At the G0W0 with spin-orbit coupling level, tetragonal Mg₂HgZnS₄ [I4̄2m] shows a calculated band gap of 3.28 eV.
According to r2SCAN+rVV10, monoclinic Ba₂LaBiO₆ [C2/m] has a net magnetic moment μ of 0.00 μ_B/atom.
According to r2SCAN+rVV10, Sn4SbSe7 [P-3m1] has a ρ of 6.02 g/cm^3, a formation energy with respect to competing phases of 40 meV atom⁻¹, a crystal binding energy relative to isolated atoms of 3.35 eV/atom and a total DOS at the Fermi energy of 0.49 per eV per atom.
At the r2SCAN+DMFT at 600 K with J = 0 eV and a fixed double counting, paramagnetic, with an assumed rate for phonons level, Co2MnGe [Fm-3m] (j: 0.0, double counting: fixed, bands: r2scan, kelvin: 600) (remark: with mostly assumed scattering) shows a paramagnetic ρ_DMFT(600 K) of 61 μΩ cm.
At the r2SCAN+rVV10 with independent particles and HSE06's gap, at long wavelengths level, Mg4Te3S [Pmm2] shows a long-wavelength birefringence in the independent-particle approximation of 0.013 and a long-wavelength refractive index (IPA) of 2.22.
According to the bands' velocities (r2SCAN, with PBEsol's spin-orbit correction), tetragonal Y₃Pd₂Au₃ [P4/mmm] (spin-orbit: if heavy) has an unscreened plasma frequency ωp from the r²SCAN functional of 3.97 eV.
According to r2SCAN+rVV10, rhombohedral In₃Se₂ [R3̄m] has a modulus of elasticity in shear of 21 GPa and an E of 54 GPa.
According to r2SCAN meta-GGA, monoclinic AgMgGaTe₃ [Cm] has a r2SCAN electron-phonon coupling constant λ at a doping of 0.1 holes per atom of 0.22, a r2SCAN logarithmically averaged phonon energy ħω_log at a doping of 0.1 holes per atom of 6.4 meV, a superconducting Tc from an anisotropic r2SCAN calculation at a hole concentration of 0.1 per atom of 0.0 K and a r2SCAN superconducting transition temperature at a doping of 0.1 holes per atom of 0.0 K.
According to Boltzmann equation in r2SCAN, monoclinic LaSiTe₃ [P2₁/c] has a r2SCAN BTE coherent share of κ_lat at room temperature of 16.86 %, a κL,max/κL,min at room temperature (r2SCAN, BTE) of 1.41, a r2SCAN BTE phonon thermal conductivity κph in the direction of poorest heat conduction at room temperature of 0.70 W/m-K, a ⟨Γ/ω⟩ (phonon BTE, r2SCAN, 300 K) of 2.01 % and an isotropic average of the lattice thermal conductivity at room temperature at the r2SCAN level of 0.841 W/m-K.
At the r2SCAN+rVV10 level, rhombohedral HgZnSe₂ [R3m] shows a calculated band gap of 0.23 eV.
According to r2SCAN+rVV10, CdTe has a ρ of 5.75 g/cm^3, a formation energy with respect to competing phases of -287 meV atom⁻¹ and a crystal binding energy relative to isolated atoms of 2.43 eV/atom. Measurements on it find a density of 5.87 g/cm³ (zincblende) and a cohesive energy of 99 kcal/mol.
According to r2SCAN meta-GGA, CaIrO3-type MgSiO₃ has a highest directional κL at room temperature (r2SCAN) of 25.45 W/m-K.
At the r2SCAN meta-GGA level, hexagonal Fe₃AlSi₂ [P6/mmm] shows an enthalpy of formation of -0.21 eV/atom.
According to r2SCAN meta-GGA, an orthorhombic Ag₂SnTeS₂(010) slab [Imm2] has a surface energy σ of 0.26 J/m2.
According to DD-r2SCANH with spin-orbit coupling, Ca3Ge2As4 [P21/c] has a calculated band gap of 1.27 eV.
According to r2SCAN+U, MnNbCl6 [P-31c] has a modulus of elasticity in shear of 4 GPa and an E of 11 GPa.
At the r2SCAN+rVV10 level, InSiS3 [P-31m] shows a highest principal lattice thermal conductivity (LTC) at room temperature from an r2SCAN phonon BTE calculation of 6.84 W/m-K.
According to strained cells' levels (r2SCAN, without spin-orbit coupling), PN2H [P212121] has a hole deformation potential Ξh of 1.0 eV.
According to r2SCAN+rVV10, trigonal Ca₂In₂SeS₄ [P3̄m1] has a net magnetic moment μ of 0.00 μ_B/atom.
According to Boltzmann equation in r2SCAN, KYGeS4 [P21] has a r2SCAN BTE coherent share of κ_lat at room temperature of 16.57 %, a κL,max/κL,min at room temperature (r2SCAN, BTE) of 3.15, a lattice thermal conductivity along the least conductive direction at room temperature (r2SCAN) of 0.423 W/m-K, a ⟨Γ/ω⟩ (phonon BTE, r2SCAN, 300 K) of 3.30 % and a lattice thermal conductivity (κxx + κyy + κzz)/3 at room temperature (r2SCAN, BTE) of 0.97 W/m-K.
According to HSE06 with spin-orbit coupling, rhombohedral Sn₃Se₄ [R3̄m] has a HSE06+SOC band gap of 0.00 eV and a HSE06 topological band gap of 0.00 eV.
According to r2SCAN meta-GGA, orthorhombic Gd₄Te₇ [Pban] (remark: the magnetic order is undecided) has a site magnetic moment (max.) of 7.06 μB, a saturation magnetisation μ_0M_s of 0.00 T, an absolute spin polarisation at the Fermi level of 0.00 % and a magnetic energy difference ΔE = E_other − EFM (lowest-energy other order) of -3 meV per magnetic atom.
At the r2SCAN meta-GGA level, La4B2N5 [C2/m] shows a r2SCAN electron-phonon resistivity at room temperature in the lowest-resistivity direction, including any SOC correction of 26.89 μΩ cm.
According to r2SCAN meta-GGA, rhombohedral CaNi₃ [R3̄m] has a ρ of 6.33 g/cm^3, a formation energy with respect to competing phases of -4 meV atom⁻¹, a crystal binding energy relative to isolated atoms of 4.13 eV/atom and a total DOS at the Fermi energy of 0.69 per eV per atom.